DFT results

optPBE-vdW run on Sn6Sb2TeSe3 (space group P-1, triclinic), neutral Sb self-interstitial, 36-atom cell finished: electronic DOS in a window of about ±0.4 eV centered on the Fermi energy = 0.347 states/eV per atom
HSE06 run on Sc2Pt9Zn (space group P4/mmm), neutral Pt vacancy (site 4 of 4), 24-atom cell finished: electronic DOS in a window of about ±0.4 eV centered on the Fermi energy = 0.520 states/eV per atom